LAK ΔSCF on r2SCAN geometries gives an O atom (neighbours Zn at 1.97 Å (which has 4 O), Zn at 2.03 Å (4 O), In at 2.11 Å (5 O), In at 2.31 Å (6 O); 2.23 Å from the defect) at an O vacancy (charge +2; the missing O was bonded to 2 In and 2 Zn; nearest metals Zn at 1.7 Å, In at 2.2 Å, In at 2.3 Å, Zn at 2.9 Å and Zn at 3.2 Å) in amorphous In-Zn-O with In:Zn = 1:2 (remark: not checked against measurements; a learned potential made the glass; without the cell's charged background, about 0.2 eV higher per unit of positive charge) a ΔBE(O 1s) relative to the O mean in the defect-free film of 0.66 eV.
GGA-PBEsol predicts that a single Mo atom adsorbed at an A-type, square-microfaceted step of Zr(0001) (remark: the same calculation in r2SCAN+rVV10 missed its lab check on barriers) has a diffusion barrier for hopping along the lower step edge of 0.818 eV, a barrier for adatom descent by rolling over the step edge, from the upper-edge site of 0.073 eV and an Eex for descent of the step (from the upper edge) of 0.073 eV.
RPBE on rescaled r2SCAN geometries gives the Ru-H pair (Ru on Al's site and interstitial H) in Al in Fm-3m (108-site supercell, 1.68 Å apart, sharing 4 host neighbours, H beside 5 Al) (remark: not checked against measurements) a pair binding energy (positive when binding is favorable) of -0.041 eV.
LAK with a full core hole on r2SCAN geometries gives an O atom (neighbours Ga at 1.86 Å (which has 4 O), In at 2.19 Å (5 O), In at 2.33 Å (5 O), In at 2.36 Å (5 O)) in a-InGaZnO4 (low density, 5.24 g/cc) (defect-free quenched configuration #5, spectral broadening 1 eV, measured ZnO peak used as the energy calibration standard) (remark: such values missed their lab check; a learned potential made the glass) an O K-edge onset energy (σ = 0.25 Mb) of 531.62 eV, a centre of gravity of the oxygen K-edge X-ray absorption spectrum over 528–548 eV of 538.45 eV, a position of the 1st of 3 absorption peaks at the O K edge of 533.3 eV, a hν at the 2nd of 3 O K-edge absorption maxima of 537.2 eV and a position of the 3rd of 3 oxygen K-edge X-ray absorption peaks of 539.2 eV.
r²SCAN gives an In atom (bonded to 6 O; 3.99 Å from the defect) at an O vacancy holding one H (charge +1; as H on metal; the missing O was bonded to 1 In and 2 Ga; nearest metals Ga at 1.6 Å, Ga at 2.0 Å, In at 2.5 Å, Ga at 3.3 Å and Ga at 3.6 Å) in amorphous In-Ga-O with In:Ga = 1:5 (remark: not checked against measurements; a learned potential made the glass; without the cell's charged background, about 0.2 eV higher per unit of positive charge; with the core hole its sign may differ) an initial-state chemical shift of the In 1s binding energy from its mean in the defect-free film of 0.28 eV and an initial-state chemical shift of the In 1s XPS binding energy from the same atom's defect-free value of 0.11 eV.
HSE06 predicts that a Li–Sr defect pair (Li_i–Sr_Hf) in monoclinic HfO2 (net magnetization 1 μB (q = 0), 0 μB (q = -1), metastable geometry for q = -1) (remark: one charge is never the lowest (negative U)) has a mass-weighted lattice relaxation ΔQ between the 0 and -1 charge states of 4.48 amu^½ Å and a maximum atomic displacement between charge states 0 and -1 of 0.32 angstrom.
rev-vdW-DF2 predicts that Hacac adsorbed on Al/Cu-terminated θ-CuAl2(101) (Hacac: acetylacetone (enol)) (remark: this method missed its lab check) has a ΔE_ads (negative for stable adsorption) of -1.22 eV and a formation energy relative to CH4(g), H2O(g) and H2(g) of 4.08 eV.
PBEsol on HSE06 geometries gives a H–Mg defect pair (H_i–Mg_B) in h-BN (at the measured lattice, charge -1, spin 1/2, about Cs symmetry, nucleus: N with 3 B at 1.43 to 1.48 Å, 1.48 Å from the atom with the most spin, mean of 2 alike) (remark: this charge is never the stable one) a ¹⁴N isotropic hyperfine coupling constant of 8.73 MHz, a nitrogen-14 anisotropic hyperfine parameter (A∥ − a)/2 of 1.73 MHz, a CQ(¹⁴N) of -0.46 MHz and a Voronoi spin population of the atom of 0.044 electrons.
HSE06 on r2SCAN geometries predicts that an O atom (bonded to 1 In and 3 Zn; 3.81 Å from the defect) at an O vacancy (charge +2; the missing O was bonded to 1 In, 1 Ga and 2 Zn; nearest metals Zn at 1.9 Å, Zn at 2.2 Å, Ga at 2.4 Å, In at 2.6 Å and Zn at 3.1 Å) in amorphous In-Ga-Zn oxide (In:Ga:Zn = 5:1:6) (remark: such values missed their lab check; a learned potential made the glass) has a C_Q(¹⁷O) of 1.68 MHz.
HSEsol predicts that an Al–Al defect pair (Al_Si–Al_Si) in β-SiC (ground-state configuration in each charge state) (remark: the pair may not be bound; not checked against measurements) has an algebraically smallest eigenvalue of Pij, the elastic dipole tensor, in the -2 charge state with EF at the valence-band edge (positive if the crystal expands) of 10.8 eV, a middle eigenvalue of the elastic dipole tensor, charge state -2, EF at the valence band maximum (positive for lattice expansion) of 11.8 eV and a P1 in the -2 charge state for EF = Ev (elastic dipole principal values ordered P1 ≥ P2 ≥ P3, positive for dilatation of the crystal) of 12.0 eV.
PBEsol on HSE06 geometries predicts that a Si–Ag defect pair (Si_Zn–Ag_Zn) in wurtzite ZnO (q = +2, S = 1/2, approximately C1 symmetry) has a net unpaired spin on all silver atoms combined of 0.31 electrons, a net unpaired spin on all oxygen atoms combined of 0.60 electrons, a net unpaired spin on all silicon atoms combined of 0.00 electrons and a net unpaired spin on all zinc atoms combined of 0.09 electrons.
RPBE at r2SCAN's lattice gives N on C's site next to N on C's site in C in Fd-3m (charge +1, D3d symmetry) an average N–C distance over 3 neighbors for the second of the defect's two N atoms of 1.479 angstrom and a mean N–C distance (one N of the defect pair to 3 C neighbours) of 1.479 angstrom.
PBEsol on HSE06 geometries predicts that Al on Hf's site next to Ga on Hf's site in HfZrO4 in Pc (polar orthorhombic phase, Hf and Zr in alternate (001) planes, charge -1, spin 1/2, about C1 symmetry) (remark: this charge is never the stable one) has a net unpaired spin on all aluminum atoms combined of -0.01 electrons, a net unpaired spin on all gallium atoms combined of 0.00 electrons, a net unpaired spin on all hafnium atoms combined of 0.00 electrons, a net unpaired spin on all oxygen atoms combined of 1.01 electrons and a net unpaired spin on all zirconium atoms combined of -0.01 electrons.
harmonic transition-state theory on r2SCAN+rVV10//rev-vdW-DF2 predicts that the reaction Ru(CH3)Cp(CO)2* → Ru(CH3)Cp(CO)* + CO* on Ru(0001) precovered with 6.3 CH3 per nm² (1.59 nm² cell) (remark: the same calculation in rev-vdW-DF2 missed its lab check on clean surfaces' barriers; the layer rearranges into a higher form than its reference, and a lower one may exist; the search may have missed a lower arrangement of the layer; any barrier to entering the layer is left out; may be too fast, as any rise to the separated fragments isn't counted) has a log10 of the reactive uptake coefficient at 300 °C, excluding site blocking by the layer of 0.0.
PBE0-D3(BJ)/SMD//B3LYP-D4 gives the aqueous cleavage of the Sc-O bond of ScF2(H2O)-OSc(OH)2(H2O) (a cluster model of Sc2O3) by HF2⁻ (3 further explicit waters, etchant at 1 mol/L, a path on which the metal first binds the new group) (remark: this method missed its lab check; includes the metal's uptake of water; the metal may hold too few waters; forms with a further bridge, which can be much lower, were left out) a reactant-complex free energy at 25 °C, referenced to the free reactants of -76.7 kJ mol⁻¹, a free energy of the Sc–F bond-forming transition state TS1 relative to the isolated reactants at 25 °C of -41.8 kJ mol⁻¹, a ΔG for forming the first intermediate, with the bond unbroken and a new non-water ligand on the metal, from the separate reactants at 25 °C of -98.9 kJ mol⁻¹, a G(TS2) − ΣG(isolated reactants) for the Sc–F bond-forming step at 25 °C of -75.8 kJ mol⁻¹, a ΔG(separated reactants → Int2) at 25 °C, with the bond still intact and a new ligand other than water on the metal of -112.4 kJ mol⁻¹ and a TS3 Gibbs energy vs. free reactants (2 H transfers, 25 °C) of -84.9 kJ mol⁻¹.
optB86b-vdW gives a stack of MoSe2, WSe2 and WSe2 (bottom to top) in AbA BcB CbC stacking (stacking order: bottom → top, anions: uppercase, in-plane lattices: strained to match) (remark: not checked against measurements; sensitive to the choice of valence shells) an Eb per interface of 25.05 meV Å⁻².